Simulation summary

W2Mo3S9Se (Cm) / r²SCAN+D3(BJ) / lattice parameter along the a axis 12.56 angstrom / b lattice parameter 3.183 angstrom / unit-cell edge length c 14.30 angstrom / density 6.232 g/cm³ / avg. NN distance rNN 2.407 angstrom / ∠(a, c) of the conventional cell 107.5 degrees
SnGeSi4 (P3m1), P(Ge) center (next to 1 Ge and 3 Si), 1 of 6 replaced / DFT (r2SCAN) / lattice parameter along the a axis 3.997 angstrom / unit-cell edge length c 19.64 angstrom / average bond length at the dopant site (4 nearest neighbors) 2.379 angstrom / per-atom volume change ΔV/V0 -0.605 %